DFT results

compound	case	theory	Wiberg bond order between the central Si and the leaving C	intrinsic atomic orbital (IAO) charge on the Si center [e]	partial charge on the leaving carbon from intrinsic atomic orbital analysis [e]
the third transition state in the aqueous cleavage of the Si-C bond of SiF3-CH=CH2 (a cluster model of a low-k film, as made or after a plasma) by OH⁻	3 further explicit waters, etchant at 1 mol/L, associative path; at this point: Si-C breaks and H transfer	ωB97M-V/SMD//B3LYP-D4	0.36	1.92	-0.57
second transition state in the aqueous cleavage of the Si-C bond of Si(OH)3-CH2F (a cluster model of a low-k film, as made or after a plasma) by acid hydrolysis with H3O⁺	3 further explicit waters, etchant at 1 mol/L, associative path; at this point: Si-C breaks and 2 H transfers	ωB97M-V/SMD//B3LYP-D4	0.37	1.85	-0.39
third transition state in the aqueous cleavage of the Si-C bond of SiF3-CH2F (a cluster model of a low-k film, as made or after a plasma) by F⁻	3 further explicit waters, etchant at 1 mol/L, associative path; at this point: Si-C breaks and H transfer	ωB97M-V/SMD//B3LYP-D4	0.27	1.99	-0.39
third transition state in the aqueous cleavage of the Si-C bond of Si(OH)2F-CH3 (a cluster model of a low-k organosilicate) by two HF	3 further explicit waters, etchant at 1 mol/L, its parts already together, associative path; at this point: Si-C breaks and H transfer	ωB97M-V/SMD//B3LYP-D4	0.40	1.95	-0.91